Calculated properties

ZrHgF6 in R-3 by PET-MAD-S 1.6 (machine-learned potential) (remark: doubtful: it relaxed to a cell whose proportions differ from the given one's by over 8%) => Voigt–Reuss–Hill shear modulus 9.13 GPa, modulus of elasticity (Hill average) 20.90 GPa, C11 21.24 GPa, C12 -5.54 GPa, C13 10.08 GPa, C33 36.15 GPa
CoTi3 in Immm by HSE06 => ΔEf -0.03 eV/atom
GaAlTe5 in I-4 by HSE06 => theoretical band gap 1.85 eV
Pt3SiGe4 in R3m by PBEsol => lowest ω_opt(Γ) (< 0 if imaginary) 34.49 cm⁻¹
Li2RbO3 in Imm2 by PBEsol => ΔEf -1.23 eV/atom
W3Ta in P4/mmm by MACE-MPA-0 (machine-learned potential) => ΔEf -0.08 eV/atom
PtTa in P4/mmm by PET-OMAD-S (machine-learned potential) => ΔEf -0.66 eV/atom
TlNaTe2 in P-4m2 by PBEsol (remark: doubtful: the gap is so narrow that the bands may be crossed or inverted) => theoretical band gap 0.02 eV